MgHgAl4O8 in F-43m; PBE0@PBE; theoretical min. direct gap: 4.821 eV
orthorhombic SnVS4 in Cmmm, #65, at 2 GPa; DFT-PBE; electronic density of states near the Fermi level (within about 0.2 eV): 0.340 states/eV per atom; spin polarization ratio near the Fermi energy: 67.77 %; largest local magnetic moment (spin contribution): 1.060 μB
Si2AsP, atomically thin sheet, -1% biaxial strain in its plane; DFT-PBE; average nearest-neighbor distance: 2.305 Å; z_max − z_min of the atomic positions: 4.835 Å; shortest Si–neighbor distance in the first coordination shell: 2.265 Å; maximum first-shell bond length around silicon: 2.426 Å
trigonal Al2SeS in P3m1, #156, +3% biaxial strain in the (0001) plane; r2SCAN+D3(BJ); harmonic mean of the directional hole effective masses: 0.576 m_0; average in-plane stress (tensile positive): 3.669 GPa